Simulation summary

crystal; space group; theory; result
Si₄Ge₃C; P3m1; DFT (PBE); "mass density 3.761 g/cm^3; avg. NN distance rNN 2.226 angstrom; lattice parameter along the a axis 3.742 angstrom; unit cell dimension c 12.46 angstrom; mean C–neighbor distance (4 nearest neighbors) 2.151 angstrom; mean Ge–neighbor distance (4 nearest neighbors) 2.364 angstrom"
RbLi2Au3; P-3m1; DFT (PBE); "mass density 8.038 g/cm^3; avg. NN distance rNN 2.799 angstrom; lattice parameter along the a axis 4.522 angstrom; unit cell dimension c 8.054 angstrom; mean Rb–neighbor distance (8 nearest neighbors) 3.696 angstrom; mean Li–neighbor distance (8 nearest neighbors) 2.795 angstrom"
Cs6OBr4; R-3c; DFT (PBEsol); "mass density 4.127 g/cm^3; avg. NN distance rNN 3.119 angstrom; lattice parameter along the a axis 13.55 angstrom; unit cell dimension c 17.20 angstrom; mean Br–neighbor distance (6 nearest neighbors) 3.629 angstrom"
Sc8CuAg3Al4; Pm-3m; DFT-LDA; "mass density 4.801 g/cm^3; avg. NN distance rNN 2.855 angstrom; lattice parameter along the a axis 6.662 angstrom; mean Cu–neighbor distance (8 nearest neighbors) 2.826 angstrom; mean Ag–neighbor distance (8 nearest neighbors) 2.905 angstrom"
Pb₂GeSi₃C₃Sn₃; Cm; r2SCAN meta-GGA; "mass density 6.205 g/cm^3; avg. NN distance rNN 2.174 angstrom; lattice parameter along the a axis 18.16 angstrom; lattice constant b 3.384 angstrom; unit cell dimension c 8.811 angstrom; ∠(a, c) of the conventional cell 107.8 °"
MnCo₂ZnF₈; Pm; DFT (PBE); "mass density 4.322 g/cm^3; avg. NN distance rNN 2.053 angstrom; lattice parameter along the a axis 4.800 angstrom; lattice constant b 3.250 angstrom; unit cell dimension c 9.610 angstrom; ∠(a, c) of the conventional cell 90.19 °"
PdSeTe; Pca2₁; DFT (PBEsol); "mass density 8.101 g/cm^3; avg. NN distance rNN 2.605 angstrom; lattice parameter along the a axis 6.365 angstrom; lattice constant b 6.331 angstrom; unit cell dimension c 6.368 angstrom; mean Te–neighbor distance (3 nearest neighbors) 2.696 angstrom"
Sc₂GaAlS₆; R3; DFT (PBE); "mass density 3.181 g/cm^3; avg. NN distance rNN 2.460 angstrom; lattice parameter along the a axis 6.327 angstrom; unit cell dimension c 17.12 angstrom; mean Sc–neighbor distance (6 nearest neighbors) 2.582 angstrom"